Mo [Im-3m], decohesion at a (100) layer of interstitial nitrogen atoms, 1 N per 4 primitive in-plane unit cells (planar density 2.52 × 10¹⁴ cm⁻²), electrically neutral cell, fracture plane between layers initially 1.58 Å apart
functional: RPBE on rescaled r²SCAN geometries
remark: not checked against measurements; may be of another magnetic state
change in rigid work of separation per N atom relative to the pure crystal: -1.94 eV
rigid-block cohesive strength estimated at the separation of maximum traction in r2SCAN: 34.2 GPa
relative change in cohesive strength vs. the pure crystal (estimated at the r2SCAN peak-stress separation): -7.9 %